Ta(110)-supported Rh4 cluster, most stable structure located, not reacted with the substrate / r2SCAN+rVV10 (remark: this method missed its lab check) / energy gain per atom on clustering of isolated adatoms (positive if clustering is favourable): -0.05 eV / energy cost of splitting off one atom as an isolated adatom: -0.03 eV / energy per atom relative to the bulk metal: -0.92 eV / per-atom atomisation energy of the adsorbed cluster into gas-phase atoms, leaving the clean slab: 6.70 eV / reaction energy for dissociation into adsorbed fragments of 2 and 2 atoms: 0.13 eV
Cl_O in low-density a-InGaZnO4 (5.53 g/cm³), per-site values, averaged / DD-PBE0 (remark: a learned potential made the glass; not checked against measurements; the sites that gave a value needn't be typical) / energy change on filling the oxygen vacancy from ½Cl2 (charge 0 before and +1 after, Fermi level at the conduction band edge, negative if favourable): -1.29 eV / energy change on filling the oxygen vacancy from ½Cl2 (charge +2 before and +1 after, Fermi level at the conduction band edge, negative if favourable): -2.42 eV
aqueous Si(OH)3-GeH3 + HF2⁻ reaction (Si–Ge cleavage, SiGe cluster model), 3 extra explicit H2O, [etchant] = 1 M, associative pathway / ωB97M-V/C-PCM//B3LYP-D4 (remark: this method missed its lab check; in ωB97M-V/SMD it lies below a neighboring minimum, so is no barrier from that side) / G_rel of the 3rd TS (H transfer, T = 25 °C, zero at separated reactants): 11.4 kJ mol⁻¹
aqueous-phase ligand substitution step [SiO2(OH)2]²⁻ + C4H6O6 ⇄ [Si(C4H3O6)(OH)3]²⁻ + H2O, ligand, in any protonation state: L-tartrate / r2SCAN-D4/SMD//B3LYP-D4 with no outer waters (remark: not checked against measurements, and ωB97M-V/SMD's mean absolute error on binding constants is 8.1 log units) / log K at 25 °C: 30.6
PtF2 adsorbed on Si-terminated PtSi(011) (axes b < a < c) / rev-vdW-DF2 (remark: some starts fell apart, so it may be short-lived) / zero-point energy change on adsorption (ΔZPE): 0 eV / net Bader charge of the adsorbate: -1.18 e / work function change upon adsorption at one adsorbate per 1.58 nm²: 0.46 eV / upper end of the adsorbate's harmonic vibrational spectrum: 536 cm-1
gas-phase reaction SiCl4(py) → SiCl4 + pyridine, py: pyridine / ωB97M(2)//PBE0-D3(BJ) (remark: not checked against measurements; a ligand is only loosely held) / enthalpy of bond dissociation at 298 K: 12.6 kJ mol⁻¹
RhAl (Pm-3m, #221), randomly distributed Ru_Rh substitutional defects, 6.1 defects per 100 lattice sites, i.e. 12% of the Rh sublattice / PBEsol / density of states at the Fermi level: 0.14 states/(eV atom)
chlorine-terminated m-HfO2(-111) with a Cl surface density of 9.2 nm⁻², reaction HfH2* + Cl* + H2(g) → HfH3* + HCl(g) at a top Hf atom (originally bonded to 4 O and 3 Cl), 1.31 nm² supercell / r2SCAN+rVV10 (remark: not checked against measurements; includes the strain of a crowded layer; may include a rearrangement of the surface) / reaction energy of the ligand uptake step: 0.26 eV